First-principles data

MgSiP2 [R-3m] by revTPSS (remark: doubtful: it includes the strain energy of another functional's geometry) => enthalpy of formation -0.28 eV atom⁻¹
CdZn3S2Te2 [Amm2], ordered Imm2 structure by DFT-PBE (remark: doubtful: it includes the strain energy of another functional's geometry) => enthalpy of formation -0.55 eV atom⁻¹